Formula  Space group  Case  Functional  Remark  Result
methyl-terminated amorphous SiO2 with residual OH (2.8 Si-CH3 and 1.4 OH per nm²), a model of SiOCH  -  reaction C-H* + RuO4 → C-(RuO4·H)* at a full inhibitor layer of acetic acid (bound by AcOH + OH* → C2H3O2* + H2O; 0.7 per nm²), 1.45 nm² cell, gas at 10 Pa  transition-state theory on r2SCAN+rVV10  not checked against measurements; one patch of a glass that a learned potential made; the product can fall back, so it assumes a further step that takes 1 s; the slab may have a lower form; with estimated vibrations  log10 of the net turnover frequency in s⁻¹ at 150 °C, neglecting competing reactions -8.2; log10 of the net turnover frequency in s⁻¹ at 250 °C, neglecting competing reactions -6.6; log10 of the net turnover frequency in s⁻¹ at 350 °C, neglecting competing reactions -6.4
NiCl* + H* → Ni* + HCl* on NiAl(110) (mixed Al/Ni termination)  -  -  rev-vdW-DF2  this method missed its lab check; only an estimate, as no saddle converged; the top lies below the separated reactants or products  activation barrier from reactants adsorbed at infinite separation 1.48 eV
amorphous InGaZnO4 of low density (5.53 g/cm³)  -  Zn atom (bonded to 4 O; 3.23 Å from the defect) at an O vacancy holding one H (charge -1; as H on metal; the missing O was bonded to 2 In and 1 Zn; nearest metals Zn at 1.7 Å, In at 1.7 Å, In at 2.3 Å, Zn at 3.2 Å and In at 3.3 Å)  r²SCAN  such values missed their lab check; a learned potential made the glass; metals trap two of the electrons, and in HSE06 such forms are almost never as stable as charge +1  C_Q(⁶⁷Zn) -14.6 MHz; asymmetry η_Q of the quadrupole coupling tensor 0.51
(22-45)[1-100] symmetric tilt grain boundary in hcp Zr  -  -  r²SCAN  not checked against measurements; r2SCAN puts another bulk phase lower; may depend on the cell's size; the boundary is a wide layer  work of separation W_sep to relaxed, clean crystal surfaces 3.19 J/m²
Mo  Im-3m  Ru migration by the vacancy mechanism, path: the lowest for long-range travel, on Mo's site, paired with a vacancy of Mo  RPBE  -  activation barrier for hopping 1.16 eV
otherwise H-covered Si(001)-2×1  -  band of the Si-H stretch of SiH2 bonded to C and Cl (2 modes per cell) at the reacting site after the step SiH2Cl2(g) → SiH2Cl* + Cl* (at the two atoms of one dimer (bare Si and bare C)), 2.4 nm² cell  GGA-PBEsol  the product may have lower forms  intensity-weighted harmonic frequency ΣI_iω_i/ΣI_i 2095 cm-1
InGaZnO4:Ti (R3m, 25% substitution on the Zn site, [Ti] = 3.1×10²¹ cm⁻³)  -  crystal with Ga and Zn in separate layers, periodic array of neutral dopants, at the undoped r2SCAN lattice, no spin-orbit coupling  TASK on r2SCAN geometries  not checked against measurements; one dopant per cell can't show mixed charge states; dopant states pin the Fermi level, so the carrier count is an estimate  free-electron density normalized to the dopant density (n/N_dop) 0.73
bare β-Si3N4(0001)  -  etch step *Si + *NH2 + HF(g) → *Si-F + NH3(g) (HF turning NH2 into NH3; once the site has reacted with 2 HF), 1.50 nm² cell  r2SCAN+rVV10  the surface is metastable, as it has a lower form  pre-reaction highest occupied energy level of the slab with respect to vacuum -6.11 eV; pre-reaction lowest unoccupied energy level of the slab with respect to vacuum -3.56 eV
strontium-doped tetragonal HfO2 (space group P42/nmc) with Sr on 6.25% of its cation sites and compensating vacancies on 3.12% of its O sites  -  stress-free, one quasi-random Hf30Sr2O62 cell  LDA  the same calculation in r2SCAN+rVV10 missed its lab check; the tetragonal cell is distorted, and is tetragonal only on average  total energy difference with respect to the polar Pca2_1 polymorph -21.2 meV per formula unit
splitting of chemisorbed SiCl2F2 into adsorbed SiCl2F and a fluorine adatom on Si-terminated NiSi2(111)  -  -  RPBE//rev-vdW-DF2  DFT didn't follow the whole path; the reactant is unbound in this method, so this means little  activation energy (E_a) relative to the adsorbed reactant state 1.20 eV
SiO2 on a 4H-SiC(11-20) substrate  -  Si atom (bonded to 4 O at 1.61 to 1.62 Å; 3.6 Å from the defect's centre; 3.3 Å into the amorphous SiO2 from the interface) at interstitial C (charge 0; 4.7 Å into the amorphous SiO2 from the interface) in a stack  PBEsol ΔSCF on HSE06 geometries  atoms' shifts narrowly missed their lab check; one small model of the interface; the frozen core made Si's shifts 12% too large in test molecules; includes this model's interface dipole  Si 2p binding energy shift with respect to the average in the interior of defect-free 4H-SiC 2.36 eV; ΔE_init(Si 2p) relative to the mean binding energy inside defect-free 4H-SiC 0.95 eV; screening contribution to the Si 2p binding-energy shift, referenced to the average peak position inside the 4H-SiC without the defect 1.41 eV
In-Zn-O in the amorphous phase (In:Zn at. ratio 1:2)  -  Zn atom (bonded to 4 O; 2.44 Å from the defect) at interstitial H (charge +1; as a hydroxyl; nearest metals Zn at 2.4 Å, Zn at 2.6 Å, Zn at 2.6 Å, In at 2.7 Å and In at 2.8 Å)  r²SCAN  not checked against measurements; a learned potential made the glass; without the cell's charged background, about 0.2 eV higher per unit of positive charge; with the core hole its sign may differ  Zn 1s binding energy shift in the initial-state approximation, relative to the Zn mean in the pristine film 0.71 eV; defect-induced initial-state shift in the Zn 1s binding energy of the same atom 0.08 eV
zircon-type hafnium silicate  -  vacant Hf site, net spin 1 μB at charge -1 and 0 μB at charge -2  DD-r2SCAN  one charge is never the lowest (negative U); the carrier changes its orbital on the way; such barriers missed their lab check, and real ones can be far lower  ΔE_b for h⁺ capture (Marcus), initial charge state -2 0.12 eV
dissociative electron attachment to gas-phase SeOF yielding SeO⁻ + F  -  -  PBE0-D3(BJ)//ωB97X-D3(BJ)  not checked against measurements  thermodynamic threshold (T = 0 K) 1.96 eV
solution-phase equilibrium [Al(C2O4)(H2O)4]⁺ ⇄ [Al(C2O4)(OH)(H2O)3] + H⁺ (solvent: water)  -  ligand, in any protonation state: oxalate  PBE0-D3(BJ)/SMD//B3LYP-D4 with no outer waters and a literature proton hydration energy  the same calculation in ωB97M-V/SMD missed its lab check; the method's mean absolute error on like measurements is 4.1 log units  −log₁₀ K_a (T = 25 °C) 1.7
zirconia  Pca2_1  K dopant on a Zr site, with the pure elements as reservoirs  r2SCAN with HSE06 band edges  not checked against measurements  formation energy for E_F in the middle of the band gap 8.36 eV; ground-state defect charge for E_F − E_V = E_g/2 -3 e